First-principles data

Within DFT (PBEsol), S substituting for N in W2N (P63/mmc) (1 in 8) is found to have a substitutional energy of 1.8 eV.
Within r2SCAN meta-GGA, vanadium replacing Zn in stannite CZGeS (1/4 substitution) is found to have a substitutional energy of 0.5 eV.
The point defect Sc_Ti (site 2 of 2) in CrTi3C4 (R-3m) (1/12 substitution) was studied in HSE06 hybrid DFT (remark: doubtful), where its substitutional energy equals 1.5 eV.
Within SevenNet-0+D3(BJ) (machine-learned potential), Cd substituting for Ga (site 3 of 3) in InGa5P6 (Pmm2) (1 in 10) is found to have a substitutional energy of 1.2 eV.
Within OFR2, the point defect Y_Zr in ZrB2 (zirconium boride) (P-3m1) (1/18 substitution) (remark: doubtful: it includes the strain energy of another functional's geometry) is found to have a substitutional energy of 1.1 eV.
The point defect P_O (site 2 of 3) in CaSeO3 (calcium selenite) (P21/c) (1/24 substitution) was studied in r2SCAN meta-GGA, where its substitutional energy equals 5.6 eV.
Within PET-OMat-S (machine-learned potential), the point defect Pt_Ir in Ga4RhIr2Ba (R-3m) (1/8 substitution) is found to have a substitutional energy of -0.6 eV.
Within r2SCAN meta-GGA, the point defect C_B in RuNb2B2 (P4/mnc) (1/16 substitution) is found to have a substitutional energy of 1.4 eV.
The point defect Cd_Mg (10-fold site) in PtYMg5 (Cmcm) (1/30 substitution) was studied in HSE06 hybrid DFT, where its substitutional energy equals -0.3 eV.
The point defect I_Br in CuSr2O2Br (R-3m) (1/4 substitution) was studied in r2SCAN meta-GGA, where its substitutional energy equals 0.9 eV.
Within DFT (PBEsol), the point defect Cu_Mn in Rh2MnTi (P4/mmm) (1/8 substitution) is found to have a substitutional energy of -0.1 eV.
The point defect S_O in Zr6NO (R32) (1/4 substitution) was studied in MACE-MPA-0 (machine-learned potential) (remark: doubtful: a label or description may not fit the structure that was computed), where its substitutional energy equals 2.8 eV.